DFT results

A neutral niobium vacancy (V(Nb)) (next to 5 Cu and 4 Nb) in Nb3Cu (P4/nmm) (32-atom host supercell, Cu-rich regime) was studied in DFT (r2SCAN), where its formation energy E_f equals 2.73 eV. Within DFT (PBEsol), a neutral O vacancy (site 1 of 3) in Sr2Sb2O7 (Imma) (44-atom cell, from the pure elements) is found to have a formation energy E_f of 3.86 eV. A neutral selenium vacancy (Vac(Se)) (site 2 of 10) in Ta3MoVSe10 (R3m) (45-atom supercell, referenced to the pure elements) was studied in SevenNet-0 (machine-learned potential) (remark: doubtful: it includes the strain energy of another functional's geometry), where its formation energy E_f equals 0.99 eV. Within vdW-DF-cx, a neutral yttrium vacancy (V(Y)) in La2YO3 (P-3m1) (24-atom supercell, referenced to the pure elements) (remark: doubtful: it includes the strain energy of another functional's geometry) is found to have a formation energy E_f of 2.51 eV. Within DFT (r2SCAN), a neutral Hg vacancy (site 2 of 2) in MgCdHgS3 (Cm) (24-atom cell, from the pure elements) is found to have a formation energy E_f of 3.31 eV. Within hybrid DFT (HSE06), a neutral Al vacancy (site 2 of 3) in Al5P2Sb3 (I-4m2) (50-atom cell, from the pure elements) (remark: doubtful: it includes the strain energy of another functional's geometry) is found to have a formation energy E_f of 2.79 eV. Within hybrid DFT (HSE06), a neutral C interstitial in Hf6ZrC3N4 (C2/m) (42-atom cell, from the pure elements) (remark: doubtful: it includes the strain energy of another functional's geometry) is found to have a formation energy E_f of 4.78 eV. Within MS2, a neutral phosphorus vacancy (V(P)) (next to 3 Hf and 6 Os) in HfOsP (P31m) (27-atom supercell, referenced to the pure elements) (remark: doubtful: it includes the strain energy of another functional's geometry) is found to have a formation energy E_f of 1.19 eV.